Calculated properties

[r²SCAN] Ce3CdAlS7 (P63): volume = 23.1 Å3/atom